First-principles data

Ag (Fm-3m), Mo on Ag's site at the coherent twin boundary on (111); r2SCAN; QTAIM charge of Mo in the site adjacent to the fault plane: 0.64 e; nearest-neighbour distance of Mo at the site closest to the fault plane: 2.91 angstrom; QTAIM charge of Mo at a site remote from the fault: 0.64 e; dNN(Mo) far from the fault: 2.909 angstrom; ΔV_rel at a site remote from the fault plane: 1.6 Å3